Calculated properties

| crystal | case | functional | remark | net Cu atom uptake per ALD cycle at 400 °C [atoms/nm²] |
|---|---|---|---|---|
| ABC-type thermal ALD of Cu on Cu(111) (A = [CuI]3, B = CH3CH2I, C = H2) | doses: 10 Pa for 2 s then 100 Pa for 10 s then 100 Pa for 10 s, with 5 s purges | a mean-field microkinetic model on r²SCAN+rVV10//rev-vdW-DF2 (worse than guessing on published processes) | this model missed its lab check; growth may be false or begin too cold, as the functionals may put it too far downhill; self-limited growth | 1.0 |